{"compound": "KPdGa2Ge", "space_group": "C2221", "method": "r²SCAN+rVV10", "mean surface energy of the equilibrium shape [J/m²]": 0.76, "share of the equilibrium shape on its main form of face [%]": 20, "flatness of the equilibrium shape": 1.025, "elongation of the equilibrium shape": 1.02, "sphericity of the equilibrium shape": 0.96, "formation energy of a 5 nm particle [eV per atom]": -0.147}